First-principles data

1. [GeF4(OH)2]2− in water, octahedral, singlet: ωB97M-V/SMD//B3LYP-D4 with no outer waters minimum Ge–F Wiberg bond order 0.47, largest Wiberg index of any bond between germanium and fluorine 0.49, Ge–OH Wiberg bond index 0.60
2. [GeF5(OH)]2− in water, octahedral, singlet: ωB97M-V/SMD//B3LYP-D4 with no outer waters minimum Ge–F Wiberg bond order 0.49, largest Wiberg index of any bond between germanium and fluorine 0.50, Ge–OH Wiberg bond index 0.62